Computed values

CN adsorbed on Rh(100)
functional: rev-vdW-DF2
shortest C–Rh bond length between adsorbate and surface: 2.00 Å
shortest N–Rh bond length between adsorbate and surface: 2.10 Å
intramolecular C–N bond length of the adsorbed species: 1.27 Å